Simulation summary

HSE06 on r²SCAN geometries predicts that an O atom (bonded to 1 In, 1 Ga and 1 Zn; 2.81 Å from the defect) at an O vacancy holding one H (charge -1; as H on metal; the missing O was bonded to 2 In and 1 Ga; nearest metals Ga at 1.7 Å, In at 2.6 Å, Ga at 3.2 Å, Zn at 3.3 Å and In at 3.5 Å) in amorphous InGaZnO4 of low density (4.75 g/cm³) (remark: such values missed their lab check; a learned potential made the glass; it may ionize in a larger cell; metals trap two of the electrons, and in HSE06 such forms are almost never as stable as charge +1) has an electric quadrupole coupling constant C_Q of the O-17 nucleus of 5.58 MHz.
HSE06 on r²SCAN geometries gives an O atom (bonded to 2 In and 1 Ga; 3.43 Å from the defect) at an O vacancy holding one H (charge -1; as H on metal; the missing O was bonded to 1 In and 2 Zn; nearest metals Zn at 1.6 Å, Zn at 1.9 Å, In at 2.0 Å, Zn at 3.0 Å and Zn at 3.1 Å) in amorphous multicomponent oxide with In, Ga and Zn cations in a mole ratio of 1:1:2 (remark: such values missed their lab check; a learned potential made the glass; it may ionize in a larger cell; metals trap two of the electrons, and in HSE06 such forms are almost never as stable as charge +1) an electric quadrupole coupling constant C_Q of the O-17 nucleus of 4.72 MHz.